According to rVV10, SrGeMoO6 (P312) has an electron effective mass of 0.76 mₑ.
According to GGA-PBE, β-Zr2N2S (at 1.5 GPa) has a calculated lowest direct band-gap energy E_dir of 1.647 eV.